Calculated properties

bare TiSi$_{2}$ (001) substrate (C54 phase), I atom (bonded to Ti of the surface; one of 4 alike) of reacted SiI4 (split into Si (on Si and Ti) and 4 × I (on Ti)), surface concentration Γ = 0.64 nm⁻²
functional: r²SCAN+rVV10
remark: the thin slab distorts; the surface is metastable, as it has a lower form; other products may be lower
I(adsorbate)-Ti(surface) bond distance: 2.63 Å
height relative to the topmost heavy atom of the surface before adsorption: 2.7 Å

P atom occupying an Ti site in amorphous TiSi, averaged over sites
functional: RPBE on r²SCAN geometries
remark: not checked against measurements; a learned potential made the glass
site-substitution energy against elemental bulk P and Ti: 1.17 eV

dissociation of adsorbed HCOOH into adsorbed COOH and H on Rh(111) at an EtCp precoverage of 1.9 nm⁻², in-plane cell area 1.57 nm²
functional: r²SCAN+rVV10//rev-vdW-DF2
remark: the same calculation in rev-vdW-DF2 missed its lab check on clean surfaces' barriers; any barrier to entering the layer is left out; the slab's lower magnetic state isn't used
apparent activation barrier, referenced to the gas-phase reactant: -0.44 eV

Ti_Ta defect at a depth of 0.9 Å in N-terminated ε-TaN(10$\bar{1}$1)
functional: rev-vdW-DF2
remark: this method missed its lab check on pure metals
formation energy of substitutional Ti on the Ta site (referenced to the elemental solids): -0.79 eV
impurity segregation energy, E(this site) − E(same site type 3.3 Å deep): -0.07 eV

chlorine diffusion along the Σ9 (221)[1$\bar{1}$0] symmetric tilt grain boundary in bcc Mo
functional: RPBE
remark: the same calculation in r2SCAN missed its lab check
Cl_Mo–V_Mo pair migration barrier along [1$\bar{1}$0]: 1.70 eV
Cl_Mo–V_Mo pair migration barrier along [11$\bar{4}$]: 2.29 eV
migration energy of the Cl interstitial or interstitialcy along [1$\bar{1}$0]: 1.90 eV
migration energy of the Cl interstitial or interstitialcy along [11$\bar{4}$]: 2.09 eV

wurtzite aluminum nitride [P6$_{3}$mc], Os replacing Al, charge +2, spin 1/2, about Cs symmetry, nucleus: N with 1 Os at 1.88 Å and 3 Al at 1.95 to 1.98 Å, 1.88 Å from the atom with the most spin, mean of 2 alike
functional: r²SCAN on HSE06 geometries
remark: in a test radical the isotropic part was over 25% off the all-electron value
isotropic part of the nitrogen-14 hyperfine tensor: 3.96 MHz
nitrogen-14 anisotropic hyperfine parameter (A∥ − a)/2: 4.96 MHz

(01$\bar{1}$2)-oriented InF$_{3}$ surface, ligand transfer F* + Si(CH3)3(NMe2) → NMe2* + SiF(CH3)3, which hands NMe2 to a top In atom (originally bonded to 6 F), surface area of 1.17 nm² per cell
functional: r²SCAN+rVV10
new nitrogen–indium bond length in the product: 2.23 Å

polar orthorhombic (Pca21) ZrO$_{2}$ with Sn on 6.25% of the cation sites, (111) thin film, 0% epitaxial strain, one Zr$_{30}$Sn$_{2}$O$_{64}$ SQS supercell, lowest unconstrained path found for ferroelectric switching of 32 f.u.
functional: HSE06 on r²SCAN+rVV10 geometries
calculated bandgap (at the transition state): 5.60 eV